Simulation summary

The N_Ge defect in tetragonal MgGeN2 (space group I-42d) was studied in r2SCAN with HSE06 band edges, where its 300 K emission peak width (FWHM) for capture of a VBM hole by the 0 charge state equals 0.52 eV.